Calculated properties

| Compound | Space group | Case | Functional | Remark | Result |
|---|---|---|---|---|---|
| ordered Hf0.5Zr0.5S2 | #12 | bismuth atom occupying a hafnium lattice site, 1 of 6 replaced | LDA | doubtful: it includes the strain energy of another functional's geometry | substitution energy 4.99 eV |
| GeSi2C2Sn | #119 | neutral vacancy on the carbon sublattice, vs. pure elements, 30 atoms/cell | MACE-MPA-0 (machine-learned potential) | doubtful: it relaxed to a cell whose proportions differ from the given one's by over 8% | formation energy 0.07 eV |
| Ti3MoAl8 | Imm2 | neutral O interstitial, 24-atom cell, from the pure elements | r²SCAN | doubtful: it includes the strain energy of another functional's geometry | formation energy -2.41 eV |
| SnPtS4 | #10 | atomically thin sheet, N = 2 layers | HSE06@PBE | - | calculated band gap 2.03 eV |
| ordered Mg0.5Zn0.5Se | #186 | - | PBE+D3(BJ) | - | hole mass (harmonic mean over directions) 0.355 m_e |
| In2Al3GaN6 | #1 | - | PBEsol | - | density 5.331 g/cm³; mean distance to the nearest neighbour 1.941 Å; lattice constant a 5.242 Å; lattice constant b 5.636 Å; lattice constant c 5.646 Å; mean distance from Al to its 4 nearest neighbours 1.897 Å |
| Hg2Zn3SeTe4 | Imm2 | - | LDA | - | lattice constant a 4.305 Å; lattice constant b 4.323 Å; lattice constant c 30.52 Å; density 6.941 g/cm³; mean distance to the nearest neighbour 2.614 Å; shortest distance between two atoms 2.474 Å |
| In4Ga4SSe7 | #156 | - | MACE-MPA-0+D3(BJ) (machine-learned potential) | - | elastic constant C44 11.49 GPa; Poisson's ratio (Hill average) 0.269 |